Simulation summary

According to LAK on r2SCAN geometries, an O atom (bonded to 1 Ga and 3 Zn; 3.84 Å from the defect) at interstitial H (charge -1; as H on metal; nearest metals In at 1.8 Å, Zn at 2.0 Å, Zn at 2.5 Å, Ga at 3.2 Å and Zn at 3.2 Å) in amorphous InGaZnO4 (cooled at 270 K/ps) (remark: such values missed their lab check; a learned potential made the glass; usually not the lowest form at this charge; includes a lasting rearrangement of the glass) has a C_Q(¹⁷O) of 2.25 MHz.